DFT results

formula  space group  case  method  remark  result
hydroxylated (101) surface of α-cristobalite SiO2, 4.9 OH nm⁻², all single silanols  -  reaction O-SiMe2(NMe2)* + N2H4 → O-SiMe2(NHNH2)* + HNMe2 (co-reactant's ligand exchange; following O-H* + SiMe2(NMe2)2 → O-SiMe2(NMe2)* + HNMe2; the grafted Si is bonded to one O of the surface), cell cross-section 1.63 nm² parallel to the surface  HSE06-D3(BJ)//r2SCAN+rVV10  r2SCAN+rVV10 missed its lab check on barriers; a higher saddle may lie on the way  activation barrier (from the adsorbed state) 1.43 eV; transition-state energy (relative to the separated reactants) 0.56 eV; reverse barrier (from the adsorbed products) 0.71 eV
Ca5Pt2  C2/c  r2SCAN structure, axes b < c < a  r2SCAN with spin–orbit coupling + Boltzmann transport with a constant mean free path  not checked against measurements  transverse orbital magnetoresistance Δρ/ρ (averaged over three axes, with field times mean free path at 100 T nm) 3.2 %; transverse orbital magnetoresistance Δρ/ρ (averaged over three axes, with field times mean free path at 1000 T nm) 82 %; longitudinal orbital magnetoresistance Δρ/ρ (averaged over three axes, with field times mean free path at 100 T nm) 1.9 %; longitudinal orbital magnetoresistance Δρ/ρ (averaged over three axes, with field times mean free path at 1000 T nm) 47 %
ZnO (zinc oxide)  P63mc  basal Shockley partial with an angle of 90° between its Burgers vector and line direction, Burgers vector 1/3⟨1-100⟩, line along ⟨11-20⟩, glide plane (0001), core structure: glide set, unreconstructed, dipole array with cores 15 Å apart  HSE06 on r2SCAN geometries  not checked against measurements; the cell has little or no gap, so it may not be converged; an electronic state is unsure  line energy (core, elastic and stacking fault parts, mean of the O and Zn cores) 0.825 eV/Å
V_O in a-InGaZnO4 (cooling rate 270 K/ps)  -  sample #3, 168 atoms  HISS  a learned potential made the glass; not checked against measurements; corrected for the glass's own relaxation  long-range migration barrier from the deepest site (charge +2) 1.43 eV
gaseous SiMe(OEt)3  -  name: triethoxy(methyl)silane  ωB97M-V//ωB97X-D3(BJ)  not checked against measurements  vertical ionization energy 9.94 eV; adiabatic ionization energy 9.25 eV
parallel bilayer of boron phosphide on MoS2 sliding from AbA Bc to AbA Ca stacking  -  anion positions in capital letters, lowest plane first, strained to remove the lattice mismatch  optB86b-vdW  not checked against measurements  lattice constant 3.187 Å
amorphous In-Zn oxide (In:Zn = 1:3)  -  O atom (bonded to 3 Zn; to 4 Zn without the defect; 1.62 Å from the defect) at an O vacancy holding two H (charge +2; as one H on metal and a hydroxyl; the missing O was bonded to 1 In and 3 Zn; nearest metals Zn at 1.9 Å, Zn at 1.9 Å, In at 2.4 Å, Zn at 2.5 Å and Zn at 3.0 Å)  r2SCAN meta-GGA  such values missed their lab check; a learned potential made the glass; the sign means little, as η is near 1  quadrupole coupling C_Q of ¹⁷O -3.42 MHz; field-gradient asymmetry η 0.94
Sb substituting for Si at the (103)[010] symmetric tilt grain boundary in C11b WSi2  -  one solute atom per 1.00 nm²  r2SCAN meta-GGA  not checked against measurements  Rice-Wang change in the work of separation per solute atom (negative if embrittling) (solute left where the cleavage finds it) -2.33 eV; change in the work of separation per area (solute left where the cleavage finds it) -0.37 J/m²; free-surface segregation energy from a substitutional site in bulk WSi2 (negative if bound) (solute left where the cleavage finds it) -2.77 eV
amorphous HfO2 with 6.7×10¹⁴ OH/cm²  -  reaction O-H* + Hf(MeCp)2Me(OMe) → O-Hf(MeCp)2(OMe)* + CH4 (Hf(MeCp)2Me(OMe) = methoxo(methyl)bis(methylcyclopentadienyl)hafnium) at a full inhibitor layer of butylphosphonic acid (bound by BuPO3H2 + OH* → PC4H10O3* + H2O; 3.3 per nm²), less one molecule per cell,, supercell area 1.19 nm², p_gas = 10 Pa  transition-state theory on optB88-vdW//r2SCAN+rVV10  not checked against measurements; a product has no bond to the surface, and might desorb; a surface atom is drawn up, over an unknown barrier; an unconfirmed saddle; one patch of a glass that a learned potential made; with estimated vibrations  log10 of the reverse rate constant in s⁻¹ (250 °C) 0.9
HF adsorbate on (021)-oriented C49 TiSi2 terminated by its Si plane (lattice constants a < c < b)  -  -  detailed balance with unit sticking on optB88-vdW//rev-vdW-DF2  the same calculation in rev-vdW-DF2 missed its lab check on binding energies  log10 of the desorption rate constant in s⁻¹ (200 °C) 11.5; log10 of the desorption rate constant in s⁻¹ (300 °C) 11.9; log10 of the desorption rate constant in s⁻¹ (400 °C) 12.1
*CH3CH → *CH2CH + *H on Al3Ta(110) (Al-terminated)  -  -  optB88-vdW//rev-vdW-DF2  the same calculation in rev-vdW-DF2 missed its lab check  activation barrier from the adsorbed reactant 1.28 eV
beta-gallium oxide  C2/m  interstitial N atom (N_i), charge -1, at a 3-fold site of O, Cs symmetry, local vibrational mode: the only one, mainly a stretch of O-N  r2SCAN meta-GGA  its lab check passed, but had no case like this  isotope shift of the harmonic wavenumber (¹⁵N in place of ¹⁴N at the defect's N) -14.1 cm-1; isotope shift of the harmonic wavenumber (¹⁸O in place of ¹⁶O at an O 1.43 Å from the defect's N) -31.7 cm-1